Computed values

With PBEsol, we obtain for SnSiO4 [Pc] (+4.5% biaxial strain in the (001) plane) a V/N of 18 A^3/atom. With optB88-vdW, we obtain for tetragonal SrPbTi2O6 [No. 123] a V/N of 12 A^3/atom. Calculations on orthorhombic Au4In7Sb [No. 38] (at 4 GPa) with LDA yield a V/N of 22 A^3/atom. Calculations on B2 MgSc with r2SCAN yield a V/N of 23 A^3/atom. With PBEsol, we obtain for spinel CdRh2O4 a V/N of 12 A^3/atom. Calculations on Hf3Nb2WN6 [Cmmm] with PBEsol yield a V/N of 11 A^3/atom. Calculations on hexagonal Fe2Mo [No. 194] with EAM (force field) yield a V/N of 13 A^3/atom. With PBE+D3(BJ), we obtain for SbSeS [C2/m] a V/N of 24 A^3/atom. With PBEsol, we obtain for A15 Ta3Ge a V/N of 17 A^3/atom. With PBE+D3(BJ), we obtain for trigonal TiPtSe4 [No. 164] a V/N of 21 A^3/atom. Calculations on EuCoGa4 [Cmcm] with PBE+U yield a V/N of 18 A^3/atom. With LDA, we obtain for Cu2InGaTe4 [I-4] a V/N of 28 A^3/atom. Calculations on NaCl-type calcium selenide with r2SCAN yield a V/N of 26 A^3/atom. Calculations on tetragonal ordered Hf0.5Zr0.5O2 [No. 115] (at 12 GPa) with PET-OMat-S (machine-learned potential) yield a V/N of 11 A^3/atom. Calculations on tetragonal AgIn3 [No. 123] with MACE-MPA-0 (machine-learned potential) yield a V/N of 24 A^3/atom. Calculations on Si2CGe [P-4m2] with GFN1-xTB (tight binding) yield a V/N of 16 A^3/atom.